Computed values

DFT-r2SCAN run on stannous oxide(010) (P212121, no. 19), 13.6 Å thick film finished: VBM depth below vacuum = 5.00 eV; vs observed: SnO (P4/nmm): ionisation energy = 4.65 eV (film, p-type, measured in air, photoelectron spectroscopy in air)